Calculated properties

formula, case, theory, remark, result
"indium zinc oxide (amorphous, 1 In per 2 Zn)", "Zn atom (bonded to 4 O; 3.11 Å from the defect) at interstitial H (charge -1; as a hydroxyl; nearest metals Zn at 2.2 Å, Zn at 2.4 Å, Zn at 2.5 Å, Zn at 2.5 Å and Zn at 2.6 Å)", HSE06 on r2SCAN geometries, "such values missed their lab check; a learned potential made the glass; it may ionize in a larger cell; metals trap two of the electrons, and in HSE06 such forms are almost never as stable as charge +1; includes a lasting rearrangement of the glass", ⁶⁷Zn C_Q 41.1 MHz
amorphous Ga-Zn oxide (Ga:Zn = 1:5), "Zn atom (bonded to 4 O; 3.35 Å from the defect) at interstitial H (charge -1; as H on metal; nearest metals Zn at 1.7 Å, Ga at 1.8 Å, Zn at 2.2 Å, Zn at 3.0 Å and Zn at 3.1 Å)", LAK on r2SCAN geometries, such values missed their lab check; a learned potential made the glass; usually not the lowest form at this charge, ⁶⁷Zn C_Q 12.5 MHz
"indium zinc oxide (amorphous, 1 In per 5 Zn)", "Zn atom (neighbours O at 1.94, 1.96, 1.96 and 2.11 Å; nearest metal Zn at 2.72 Å; 2.5 Å from the defect) at an O vacancy (charge +2; the missing O was bonded to 4 Zn; nearest metals Zn at 2.1 Å, Zn at 2.4 Å, Zn at 2.5 Å, Zn at 3.1 Å and Zn at 3.2 Å)", LAK on r2SCAN geometries, such values missed their lab check; a learned potential made the glass; includes a lasting rearrangement of the glass, ⁶⁷Zn C_Q 21.1 MHz; quadrupolar asymmetry parameter ηQ 0.54
"gallium zinc oxide (amorphous, 1 Ga per 1 Zn)", "Zn atom (bonded to 4 O at 1.90 to 2.14 Å), defect-free, quenched sample 7", HSE06 on r2SCAN geometries, such values missed their lab check; a learned potential made the glass, ⁶⁷Zn C_Q -32.8 MHz